DFT results

Compound; Symmetry; System; Functional; Remark; Common logarithm of the diffusion constant in m² s⁻¹ at 100 °C; Common logarithm of the diffusion constant in m² s⁻¹ at 400 °C; Common logarithm of the diffusion constant in m² s⁻¹ at 800 °C; Activation energy for diffusion from the Arrhenius slope at 400 °C [eV]; log₁₀ of the diffusivity prefactor in m²/s at 400 °C
Ti2AlC; P6_3/mmc; He hopping between interstitial positions, slowest direction, parallel to [001]; RPBE + harmonic transition-state theory on rescaled r²SCAN geometries and vibrations; not checked against measurements; -58.7; -35.1; -24.2; 3.91; -5.9
IrO2; P42/mnm; P migration by the interstitial mechanism, in the fastest direction, along [001]; RPBE + harmonic transition-state theory on rescaled r²SCAN geometries and vibrations; "not checked against measurements; one saddle of the network is mostly a move of host atoms, with an assumed prefactor; most of the impurity would be trapped at vacancies, so a measured diffusivity would be lower; reaching this path from the most stable site may cost more"; -33.7; -21.6; -15.9; 2.03; -6.4